Computed values

Within PBEsol on HSE06 geometries, an O vacancy (charge +2; 5.4 Å into the amorphous SiO2 from the interface at the C face (000-1) of 4H-SiC; nearest its centre are Si at 2.5 Å, O at 2.5 Å and O at 2.5 Å) in a stack of nitrided SiO2 on the polar faces of 4H-SiC (remark: atoms' shifts narrowly missed their lab check; one small model of the interface; not converged with the cell's size) is found to have an initial-state O 1s binding-energy shift caused by the defect (one atom 2.8 Å from the defect's centre) of 0.61 eV, an initial-state O 1s binding-energy shift caused by the defect (one atom 3.0 Å from the defect's centre) of 1.05 eV, an initial-state Si 2p binding-energy shift caused by the defect (one atom 3.5 Å from the defect's centre) of 0.65 eV, an initial-state O 1s binding-energy shift caused by the defect (mean over 2 atoms 3.8 Å from the defect's centre) of 0.40 eV, an initial-state Si 2p binding-energy shift caused by the defect (one atom 3.8 Å from the defect's centre) of 0.41 eV and an initial-state Si 2p binding-energy shift caused by the defect (one atom 4.0 Å from the defect's centre) of 0.76 eV. An O vacancy (charge 0; 4.5 Å into the orthorhombic Hf0.5Zr0.5O2 from the interface; nearest its centre are Zr at 2.0 Å, Hf at 2.1 Å and Zr at 2.2 Å) in a stack of o-Hf$_{0.5}$Zr$_{0.5}$O$_2$(100) on a-SiO$_2$ was studied in PBEsol on HSE06 geometries (remark: atoms' shifts narrowly missed their lab check; one small model of the interface; the alloy is an ordered stand-in), where its initial-state O 1s binding-energy shift caused by the defect (mean over 2 atoms 3.4 Å from the defect's centre) equals 0.01 eV. An O vacancy with added 2 H (charge +2; 6.8 Å into the amorphous InGaZnO4 from the interface; nearest its centre are H at 0.5 Å, In at 1.8 Å and H at 1.9 Å) in a stack of amorphous InGaZnO$_4$ with an amorphous Al$_2$O$_3$ overlayer was studied in PBEsol on HSE06 geometries (remark: atoms' shifts narrowly missed their lab check; one small model of the interface; includes a wider rearrangement of the stack; atoms move off their sites), where its initial-state O 1s binding-energy shift caused by the defect (one atom 3.7 Å from the defect's centre) equals 1.01 eV, its initial-state O 1s binding-energy shift caused by the defect (one atom 3.8 Å from the defect's centre) equals 0.39 eV, its initial-state In 3d binding-energy shift caused by the defect (one atom 3.8 Å from the defect's centre) equals 0.59 eV, its initial-state O 1s binding-energy shift caused by the defect (one atom 4.0 Å from the defect's centre) equals 0.44 eV, its initial-state In 3d binding-energy shift caused by the defect (one atom 4.3 Å from the defect's centre) equals 0.43 eV and its initial-state Ga 2p binding-energy shift caused by the defect (one atom 4.4 Å from the defect's centre) equals 0.61 eV. An O vacancy with added N (charge -1; 0.3 Å into the monoclinic HfO2 from the interface; nearest its centre are N at 0.0 Å, Si at 1.7 Å and Hf at 2.1 Å) in a stack of layer of (001)-oriented m-HfO$_2$ with an amorphous SiO$_2$ underlayer was studied in PBEsol on HSE06 geometries (remark: atoms' shifts narrowly missed their lab check; one small model of the interface), where its initial-state O 1s binding-energy shift caused by the defect (one atom 3.4 Å from the defect's centre) equals -0.32 eV, its initial-state O 1s binding-energy shift caused by the defect (one atom 3.5 Å from the defect's centre) equals -0.30 eV, its initial-state O 1s binding-energy shift caused by the defect (one atom 3.6 Å from the defect's centre) equals -0.42 eV and its initial-state Hf 4f binding-energy shift caused by the defect (one atom 3.6 Å from the defect's centre) equals -0.38 eV. Within PBEsol on HSE06 geometries, an O vacancy (charge 0; 4.7 Å into the amorphous Si4O5N2 from the interface; nearest its centre are Si at 1.4 Å, Si at 1.4 Å and O at 2.4 Å) in a stack of Si$_4$O$_5$N$_2$/Si(001) interface (remark: atoms' shifts narrowly missed their lab check; one small model of the interface) is found to have an initial-state O 1s binding-energy shift caused by the defect (one atom 2.7 Å from the defect's centre) of 0.00 eV, an initial-state O 1s binding-energy shift caused by the defect (one atom 2.8 Å from the defect's centre) of -0.11 eV, an initial-state O 1s binding-energy shift caused by the defect (one atom 3.3 Å from the defect's centre) of 0.02 eV, an initial-state Si 2p binding-energy shift caused by the defect (one atom 3.3 Å from the defect's centre) of 0.07 eV, an initial-state O 1s binding-energy shift caused by the defect (one atom 3.7 Å from the defect's centre) of 0.02 eV and an initial-state Si 2p binding-energy shift caused by the defect (one atom 3.7 Å from the defect's centre, the lower in value of 2 sorts there) of 0.02 eV. A Si vacancy (charge 0; 1.7 Å into the Si0.75Ge0.25 from the Si0.75Ge0.25/SiO2 interface at the channel's upper face; nearest its centre are O at 1.2 Å, Si at 2.1 Å and Ge at 2.2 Å) in a stack of HfO$_2$/SiO$_2$/Si$_{0.75}$Ge$_{0.25}$(001) (channel strained to Si) was studied in PBEsol on HSE06 geometries (remark: atoms' shifts narrowly missed their lab check; one small model of the interface; the alloy is an ordered stand-in; atoms move off their sites), where its initial-state O 1s binding-energy shift caused by the defect (one atom 3.5 Å from the defect's centre) equals 0.15 eV, its initial-state Si 2p binding-energy shift caused by the defect (one atom 3.6 Å from the defect's centre) equals 0.17 eV, its initial-state Si 2p binding-energy shift caused by the defect (one atom 3.7 Å from the defect's centre, the 3rd highest in value of 3 sorts there) equals 0.26 eV, its initial-state Si 2p binding-energy shift caused by the defect (one atom 3.7 Å from the defect's centre, the 2nd highest in value of 3 sorts there) equals 0.36 eV, its initial-state Si 2p binding-energy shift caused by the defect (one atom 3.7 Å from the defect's centre, the highest in value of 3 sorts there) equals 0.42 eV and its initial-state Si 2p binding-energy shift caused by the defect (one atom 3.9 Å from the defect's centre, the lower in value of 2 sorts there) equals -0.31 eV. An O vacancy (charge +2; 1.2 Å into the amorphous Al2O3 from the interface; nearest its centre are O at 1.6 Å, Al at 2.0 Å and O at 2.6 Å) in a stack of amorphous Al2O3 on amorphous InGa3Zn2O8 was studied in PBEsol on HSE06 geometries (remark: atoms' shifts narrowly missed their lab check; one small model of the interface; includes a wider rearrangement of the stack; atoms move off their sites), where its initial-state O 1s binding-energy shift caused by the defect (one atom 1.6 Å from the defect's centre) equals 0.53 eV, its initial-state Al 2p binding-energy shift caused by the defect (one atom 2.0 Å from the defect's centre) equals 0.02 eV, its initial-state O 1s binding-energy shift caused by the defect (one atom 2.6 Å from the defect's centre) equals 0.74 eV, its initial-state O 1s binding-energy shift caused by the defect (one atom 2.7 Å from the defect's centre) equals 0.44 eV, its initial-state Al 2p binding-energy shift caused by the defect (one atom 2.8 Å from the defect's centre) equals 0.43 eV and its initial-state O 1s binding-energy shift caused by the defect (one atom 2.8 Å from the defect's centre) equals 0.23 eV. Within PBEsol on r2SCAN geometries, an O vacancy (4.1 Å into the amorphous ZrO2 from the electrode's outer plane; nearest its centre are O at 1.4 Å, Zr at 1.7 Å and O at 1.9 Å) in a stack of TiN(001)/a-ZrO$_2$/TiN(001) stack with 5.2 extra O atoms per nm² (remark: atoms' shifts narrowly missed their lab check; one small model of the interface; includes a wider rearrangement of the stack; atoms move off their sites; a lower structure may be missing) is found to have an initial-state O 1s binding-energy shift caused by the defect (one atom 1.4 Å from the defect's centre) of 0.45 eV, an initial-state Zr 3d binding-energy shift caused by the defect (one atom 1.7 Å from the defect's centre) of 0.30 eV, an initial-state O 1s binding-energy shift caused by the defect (one atom 1.9 Å from the defect's centre) of 0.43 eV, an initial-state Zr 3d binding-energy shift caused by the defect (one atom 2.3 Å from the defect's centre) of -0.42 eV, an initial-state O 1s binding-energy shift caused by the defect (one atom 2.5 Å from the defect's centre) of 0.11 eV and an initial-state Zr 3d binding-energy shift caused by the defect (one atom 2.6 Å from the defect's centre) of 0.22 eV. Within PBEsol on HSE06 geometries, an O vacancy (charge +2; 2.0 Å into the amorphous InGaZn4O7 from the interface; nearest its centre are O at 0.8 Å, Ga at 1.8 Å and Zn at 2.1 Å) in a stack of amorphous HfO2 on amorphous InGaZn4O7 (remark: atoms' shifts narrowly missed their lab check; one small model of the interface; includes a wider rearrangement of the stack; atoms move off their sites) is found to have an initial-state O 1s binding-energy shift caused by the defect (mean over 2 atoms 3.4 Å from the defect's centre) of 0.29 eV, an initial-state O 1s binding-energy shift caused by the defect (one atom 3.5 Å from the defect's centre) of 1.12 eV and an initial-state O 1s binding-energy shift caused by the defect (one atom 3.7 Å from the defect's centre) of -0.38 eV. An O vacancy (charge 0; 2.1 Å into the amorphous SiO2 from the SiO2/HfO2 interface nearest the channel's upper face; nearest its centre are Si at 1.3 Å, Si at 1.3 Å and O at 2.2 Å) in a stack of HfO$_2$/SiO$_2$ on a (001)-oriented silicon substrate was studied in PBEsol on HSE06 geometries (remark: atoms' shifts narrowly missed their lab check; one small model of the interface), where its initial-state O 1s binding-energy shift caused by the defect (one atom 2.7 Å from the defect's centre) equals -0.06 eV, its initial-state Si 2p binding-energy shift caused by the defect (one atom 3.4 Å from the defect's centre) equals 0.08 eV, its initial-state O 1s binding-energy shift caused by the defect (one atom 3.5 Å from the defect's centre, the lower in value of 2 sorts there) equals -0.05 eV, its initial-state O 1s binding-energy shift caused by the defect (one atom 3.5 Å from the defect's centre, the higher in value of 2 sorts there) equals 0.04 eV, its initial-state O 1s binding-energy shift caused by the defect (one atom 3.6 Å from the defect's centre) equals 0.01 eV and its initial-state Si 2p binding-energy shift caused by the defect (one atom 3.6 Å from the defect's centre) equals 0.02 eV. Interstitial H (charge +1; 4.0 Å into the β-Ga2O3 from the interface; nearest its centre are H at 0.0 Å, O at 1.0 Å and O at 2.3 Å) in a stack of a-Al$_2$O$_3$/β-Ga$_2$O$_3$($\bar{2}$01) was studied in PBEsol on HSE06 geometries (remark: atoms' shifts narrowly missed their lab check; one small model of the interface; the glass has partly ordered), where its initial-state O 1s binding-energy shift caused by the defect (one atom 2.6 Å from the defect's centre, the lower in value of 2 sorts there) equals 0.34 eV, its initial-state O 1s binding-energy shift caused by the defect (one atom 2.6 Å from the defect's centre, the higher in value of 2 sorts there) equals 0.40 eV, its initial-state Ga 2p binding-energy shift caused by the defect (one atom 2.7 Å from the defect's centre) equals 0.63 eV, its initial-state Ga 2p binding-energy shift caused by the defect (one atom 2.8 Å from the defect's centre) equals 0.34 eV, its initial-state O 1s binding-energy shift caused by the defect (mean over 2 atoms 3.0 Å from the defect's centre) equals 0.38 eV and its initial-state Ga 2p binding-energy shift caused by the defect (one atom 3.1 Å from the defect's centre) equals 0.32 eV. Within PBEsol on HSE06 geometries, an O vacancy (charge +2; 2.7 Å into the amorphous Al2O3 from the interface at the Ga face (0001) of Al0.25Ga0.75N; nearest its centre are O at 1.5 Å, Al at 1.7 Å and Al at 1.9 Å) in a stack of (0001) Al$_{0.25}$Ga$_{0.75}$N capped with Al$_2$O$_3$ (remark: atoms' shifts narrowly missed their lab check; one small model of the interface; the glass has partly ordered) is found to have an initial-state O 1s binding-energy shift caused by the defect (one atom 2.4 Å from the defect's centre) of 0.80 eV, an initial-state Al 2p binding-energy shift caused by the defect (one atom 2.5 Å from the defect's centre) of 0.44 eV, an initial-state O 1s binding-energy shift caused by the defect (one atom 2.6 Å from the defect's centre) of 0.93 eV, an initial-state O 1s binding-energy shift caused by the defect (one atom 2.7 Å from the defect's centre) of 0.77 eV, an initial-state O 1s binding-energy shift caused by the defect (one atom 2.8 Å from the defect's centre) of 0.69 eV and an initial-state O 1s binding-energy shift caused by the defect (one atom 3.0 Å from the defect's centre) of 0.63 eV. Interstitial O (charge 0; 1.7 Å into the amorphous InGaZnO4 from the interface; nearest its centre are O at 0.0 Å, O at 1.4 Å and Ga at 1.9 Å) in a stack of amorphous InGaZnO$_4$ with an amorphous SiO$_2$ overlayer was studied in PBEsol on HSE06 geometries (remark: atoms' shifts narrowly missed their lab check; one small model of the interface), where its initial-state O 1s binding-energy shift caused by the defect (one atom 2.9 Å from the defect's centre) equals -0.22 eV, its initial-state O 1s binding-energy shift caused by the defect (one atom 3.0 Å from the defect's centre, the 3rd highest in value of 3 sorts there) equals -0.06 eV, its initial-state O 1s binding-energy shift caused by the defect (one atom 3.0 Å from the defect's centre, the 2nd highest in value of 3 sorts there) equals 0.01 eV, its initial-state O 1s binding-energy shift caused by the defect (one atom 3.0 Å from the defect's centre, the highest in value of 3 sorts there) equals 0.11 eV, its initial-state O 1s binding-energy shift caused by the defect (mean over 2 atoms 3.2 Å from the defect's centre) equals -0.04 eV and its initial-state O 1s binding-energy shift caused by the defect (one atom 3.4 Å from the defect's centre) equals 0.10 eV.